First-principles data

PbSn (space group #119)
functional: r²SCAN
ΔH_f: 0.12 eV/atom

NiCuAl4 (space group #123)
functional: MACE-MPA-0 (machine-learned potential)
ΔH_f: -0.22 eV/atom

Al5Co2MnPtNi (space group #6)
functional: GGA-PBE
remark: doubtful: it includes the strain energy of another functional's geometry
ΔH_f: -0.56 eV/atom

L11 PtCu (space group R-3m)
functional: GGA-PBE
ΔH_f: -0.16 eV/atom

Na3AlSiSe (space group Ima2)
functional: SevenNet-0+D3(BJ) (machine-learned potential)
ΔH_f: -0.43 eV/atom

Ag6STeI2 (space group #5)
functional: GGA-PBE
ΔH_f: -0.13 eV/atom

GeZn2O3 (space group #8)
functional: RPBE
ΔH_f: -1.14 eV/atom

PtZn (space group #194)
functional: PET-MAD-S 1.6 (machine-learned potential)
ΔH_f: -0.40 eV/atom

CoCuAl (space group #156)
functional: PET-OMat-S (machine-learned potential)
ΔH_f: -0.04 eV/atom

ordered Zn0.5Cd0.5In2O4 (space group #216)
functional: LDA
remark: doubtful: it includes the strain energy of another functional's geometry
ΔH_f: -1.80 eV/atom

SnGe3Si2N8 (space group Pm)
functional: MACE-MPA-0 (machine-learned potential)
ΔH_f: -0.35 eV/atom

BiGaO3 (space group I4/mcm)
functional: MACE-MPA-0 (machine-learned potential)
ΔH_f: -1.59 eV/atom

ordered Sn0.5Si0.5O2 (space group #109)
functional: SevenNet-l3i5 (machine-learned potential)
ΔH_f: -1.99 eV/atom

Al2Cu (space group #123)
functional: PET-MAD-S 1.6 (machine-learned potential)
ΔH_f: -0.03 eV/atom
experimental value: Al2Cu (I4/mcm): formation enthalpy -9.75 kcal/mol (298 K)

ordered AlAs0.75Sb0.25 (space group #160)
functional: GGA-PBEsol
ΔH_f: -0.33 eV/atom

IrCo2NiAl4 (space group #25)
functional: LDA
remark: doubtful: it includes the strain energy of another functional's geometry
ΔH_f: -0.72 eV/atom

Fe3RuPtNi (space group #99)
functional: SevenNet-l3i5 (machine-learned potential)
remark: not the ground state
ΔH_f: -0.06 eV/atom

ZnInAlS4 (space group #82)
functional: PET-MAD-S 1.6+D3(BJ) (machine-learned potential)
ΔH_f: -1.09 eV/atom

K4CdP2 (space group R-3m)
functional: revTPSS
ΔH_f: -0.35 eV/atom

Co3Nb4O13 (space group #160)
functional: PBE+U
ΔH_f: -2.37 eV/atom

EuAgO2 (space group #166)
functional: SevenNet-l3i5 (machine-learned potential)
ΔH_f: -1.78 eV/atom

NbWSe4, 2D form
functional: r²SCAN
remark: doubtful: it includes the strain energy of another functional's geometry
ΔH_f: -0.77 eV/atom

La2MoFeSi2 (space group P-4m2)
functional: GGA-PBE
ΔH_f: -0.42 eV/atom

Hf2Ta3C5 (space group #166)
functional: r2SCAN+rVV10
remark: doubtful: it includes the strain energy of another functional's geometry
ΔH_f: -0.96 eV/atom